Relaxed structures from a DFT study of Ca on Al's site next to a vacancy of N in AlN (P63mc)

They can include metastable forms, forms that only their symmetry keeps from distorting, and reference structures, such as a clean host or a free molecule. Many lattices were held, and may come from another functional. Learned potentials proposed many of the starting structures, and made any amorphous part.

A supercell with the defect (79 Al, 1 Ca and 79 N atoms, charge +1, net moment 1 μB), relaxed in HSE06:
159
Lattice="-12.4285 0 0 6.2142 -5.3817 9.9579 -1.5536 13.4542 0" pbc="T T T"
Al -9.317 1.807 0.013
Al -6.211 1.789 0.029
Al -3.123 1.813 0.001
Al -10.873 4.487 0.006
Al -4.658 4.488 0.031
Al -1.551 4.488 0.008
Al -9.318 7.177 0.006
Al -6.221 7.179 0.013
Al -3.116 7.158 0.006
Al -7.767 9.865 0.001
N -10.84 -0.883 1.865
N -7.768 -0.897 1.895
N -4.681 -0.885 1.873
N -1.571 -0.884 1.941
N -9.323 1.789 1.914
N -6.219 1.791 1.919
N -3.131 1.811 1.879
N 0.016 1.807 1.873
N -10.871 4.489 1.905
N -7.768 4.484 1.897
N -4.663 4.493 1.92
N -1.555 4.484 1.906
N -9.32 7.179 1.909
N -6.215 7.173 1.909
N -3.109 7.174 1.909
N 0.005 7.168 1.9
N -4.662 9.846 1.874
N -1.547 9.824 1.866
N -10.872 9.865 1.896
N -7.764 9.868 1.904
Al -1.537 11.649 1.872
Al -10.883 0.908 2.476
Al -7.768 0.895 2.495
Al -4.662 0.898 2.497
Al -1.562 0.977 2.481
Al -9.317 3.593 2.485
Al -6.221 3.591 2.495
Al -3.114 3.596 2.504
Al 0.006 3.599 2.492
Al -10.864 6.277 2.491
Al -7.768 6.272 2.49
Al -4.669 6.282 2.502
Al -1.552 6.276 2.489
Al -9.312 8.965 2.492
Al -6.219 8.96 2.498
Al -3.119 8.967 2.475
Al 0.02 8.954 2.471
Al -4.728 11.629 2.478
Al -10.857 11.652 2.472
Al -7.768 11.662 2.493
N -3.284 -1.907 4.311
N -1.549 1.116 4.314
N -9.292 -1.811 4.375
N -6.238 -1.797 4.388
N -7.778 0.893 4.396
N -4.661 0.897 4.392
N 1.529 0.876 4.386
N -9.32 3.586 4.396
N -6.223 3.589 4.403
N -3.128 3.626 4.396
N 0.024 3.636 4.389
N -7.773 6.263 4.402
N -4.671 6.291 4.405
N -1.553 6.294 4.391
N 1.576 6.283 4.396
N -6.238 8.924 4.4
N 0.036 8.943 4.375
N -9.316 8.963 4.397
N -3.098 8.997 4.383
Ca -1.342 -1.013 4.797
Al -7.737 -0.893 4.986
Al -4.669 -0.909 4.975
Al -9.315 1.805 4.977
Al -6.21 1.791 4.978
Al -3.107 1.822 4.976
Al -0.018 1.855 4.981
Al -7.769 4.481 4.995
Al -4.67 4.492 4.982
Al -1.558 4.488 4.974
Al 1.567 4.496 4.983
Al 0.022 7.137 4.978
Al -9.307 7.173 4.992
Al -6.234 7.156 5
Al -3.117 7.164 4.978
Al -1.504 9.653 5.046
Al -7.764 9.868 4.976
Al -4.713 9.851 4.979
Al 1.577 9.854 4.986
Al 1.757 -0.832 5.05
N -6.215 -3.582 6.88
N -3.106 -3.59 6.877
N 0.009 -3.586 6.882
N 3.108 -3.586 6.88
N -7.774 -0.898 6.88
N -4.659 -0.899 6.88
N 1.554 -0.904 6.886
N -6.216 1.787 6.878
N -3.105 1.797 6.882
N 0.001 1.8 6.88
N 3.099 1.782 6.873
N -7.77 4.488 6.918
N -4.659 4.486 6.882
N -1.554 4.49 6.874
N 1.554 4.488 6.883
N -9.312 7.173 6.913
N -6.226 7.167 6.921
N -3.104 7.188 6.872
N 0.003 7.18 6.875
N -1.532 -0.908 7.051
Al -6.207 -1.785 7.468
Al -3.098 -1.785 7.486
Al -0.002 -1.793 7.537
Al 3.123 -1.8 7.493
Al -7.768 0.897 7.471
Al -4.651 0.893 7.464
Al -1.556 0.89 7.487
Al 1.539 0.912 7.485
Al -6.201 3.575 7.458
Al -3.103 3.583 7.466
Al -0.007 3.59 7.468
Al 3.094 3.575 7.458
Al -7.772 6.275 7.509
Al -4.649 6.273 7.458
Al -1.555 6.277 7.462
Al 1.549 6.274 7.467
Al -6.213 8.983 7.459
Al -3.124 8.973 7.484
Al 0.018 8.963 7.487
Al 3.114 8.979 7.467
N -4.655 -4.465 9.355
N -1.551 -4.481 9.376
N 1.551 -4.484 9.366
N 4.653 -4.465 9.368
N -6.218 -1.783 9.365
N -3.12 -1.801 9.394
N 0.025 -1.809 9.415
N 3.106 -1.782 9.374
N -4.654 0.895 9.369
N -1.552 0.916 9.393
N 1.546 0.892 9.376
N 4.658 0.899 9.372
N -6.196 3.572 9.358
N -3.103 3.589 9.369
N -0.005 3.588 9.364
N 3.092 3.566 9.354
N -4.639 6.274 9.357
N -1.556 6.276 9.357
N 1.539 6.276 9.368
N -7.775 6.279 9.517
Al -6.209 -3.568 9.945
Al -1.554 -0.892 9.935
Al 4.66 4.395 9.898
Al -4.648 4.478 9.949
Al 1.543 4.472 9.945
Al -6.142 7.218 9.898
Al 3.033 7.221 9.94
Al -6.203 1.775 9.954
Al -3.092 7.177 9.957
Al -0.02 7.178 9.95
